{"compound": "alumina", "space_group": "R-3c, rhombohedral", "system": "corundum structure, (11-20)[1-100] shear, all other stress components relaxed", "method": "r²SCAN", "remark": "past the first instability in r2SCAN", "elastic strain energy per atom at a shear strain of 17.5% [meV per atom]": 117.4, "elastic strain energy per atom at a shear strain of 19.2% [meV per atom]": 135.9, "elastic strain energy per atom at a shear strain of 21% [meV per atom]": 153.5}
{"compound": "the gas-phase dissociative ionization e⁻ + ZrCp2Cl → ZrCpCl + Cp⁺ + 2 e⁻", "method": "B2GP-PLYP-D3(BJ)//ωB97X-D3(BJ)", "remark": "not checked against measurements", "thermochemical threshold Eth(0 K) [eV]": 12.87}
{"compound": "a free-standing (100) film of 12 cation layers cut from polar orthorhombic (Pca21) ZrO2", "system": "polar axis c, bare", "method": "PBEsol on r2SCAN+rVV10 geometries", "remark": "not checked against measurements", "surface energy (mean of both faces) [J/m²]": 1.5, "excess energy over the monoclinic bulk crystal (space group P21/c) [meV per cation]": 248.0, "bulk energy difference ΔE, parent phase minus monoclinic (P21/c) phase [meV per cation]": 52.3, "absolute vacuum-level difference between the two surfaces [eV]": 0.00}
{"compound": "gaseous Co(CO)2(NO)(CNMe)", "system": "name: dicarbonyl(methyl isocyanide)(nitrosyl)cobalt", "method": "PBE0-D3(BJ)//ωB97X-D3(BJ)", "remark": "not checked against measurements", "adiabatic IP [eV]": 7.04, "AEA [eV]": 0.64, "VDE of the anion [eV]": 1.35}
{"compound": "CsCl-type RhZn", "system": "no grain boundaries, completely diffuse surface scattering, orientation average", "method": "r2SCAN + a Boltzmann size-effect model", "remark": "not checked against measurements; its bulk resistivity comes from a calculation that missed its lab check", "thin-film resistivity at 295 K and 5 nm thickness [μΩ-cm]": 11.1, "thin-film resistivity at 295 K and 10 nm thickness [μΩ-cm]": 7.97, "thin-film resistivity at 295 K and 20 nm thickness [μΩ-cm]": 6.23, "thin-film resistivity at 295 K and 50 nm thickness [μΩ-cm]": 5.12}
{"compound": "gas-phase ligand-exchange reaction Zn(C2H5)2 + AlI3 → Zn(C2H5)I + Al(C2H5)I2", "method": "ωB97X-D3(BJ)", "length of the new zinc–iodine bond in the first reaction product [angstrom]": 2.42, "Mayer bond order of the first product's new zinc–iodine bond": 1.10, "Hirshfeld atomic charge of zinc in product 1 [e]": 0.45, "length of the newly formed Al–C bond in the second product [angstrom]": 1.94, "Mayer bond order of the second product's new aluminum–carbon bond": 1.09, "Hirshfeld charge on Al in the second product [e]": 0.43}
{"compound": "dissociation of adsorbed CH2OH into adsorbed CHOH and H on the N/Ti-terminated TiN(100) surface", "method": "optB88-vdW//rev-vdW-DF2", "remark": "the same calculation in rev-vdW-DF2 missed its lab check", "activation energy from the adsorbed reactant [eV]": 1.73}
{"compound": "gaseous Zn(NCO)⁻", "system": "singlet, anion of: (isocyanato)zinc", "method": "ωB97X-D3(BJ)", "zero-point energy [eV]": 0.322}
{"compound": "tetragonal (P42/nmc) ZrO2 with Lu on 3.12% of the cation sites and Ta on 3.12% of the cation sites", "system": "stress-free, one quasi-random Zr30LuTaO64 cell", "method": "r²SCAN", "remark": "the same calculation in r2SCAN+rVV10 missed its lab check; functionals disagree widely", "⟨ε^S⟩, static relative permittivity": 74.7, "smallest principal value of εr^S (static)": 19.4, "intermediate principal static κ at fixed strain": 92.5, "greatest principal value of the static relative permittivity tensor at zero strain change": 112.2}
{"compound": "As4 Ca1 Rh6", "space_group": "P-6m2, hexagonal", "system": "after r2SCAN structural relaxation", "method": "r2SCAN + spin-orbit coupling", "Fermi velocity averaged over the Fermi surface [×10⁵ m/s]": 3.40}
{"compound": "AlMe2(OiPr) adsorbed on bare Rh(111)", "system": "coverage 1.01 per nm², reacted: split into AlC4H10O (on Rh) and CH3 (on Rh), 1 Al-C bond opened", "method": "vdW-DF2", "remark": "the same calculation in r2SCAN+rVV10 missed its lab check; counts from the monomer, though the vapour can be largely dimers; other products may be lower", "reactive adsorption energy from the gas (negative if exothermic) [eV]": -1.61}
{"compound": "phosphosilicate glass with one P to eight Si (modelled as Si32P4O74)", "system": "reaction P=O + NH3 → P(NH2)-OH of one molecule with one P=O bond, at one 1.45 Å bond picked as typical, with the attacked P bonded to 4 O, and the double bond's O to 1 P", "method": "PBE0-D3(BJ) on r2SCAN+rVV10 geometries", "remark": "the glass is a bond-switching model", "calculated gamma-point energy gap of the simulation cell before exposure to the molecule [eV]": 7.79, "calculated reactant-state energy gap of the cell at the Gamma point (molecule alongside) [eV]": 6.74, "calculated Γ-point band gap of the cell at the transition state [eV]": 6.74, "calculated supercell band gap at Γ in the product state [eV]": 7.82}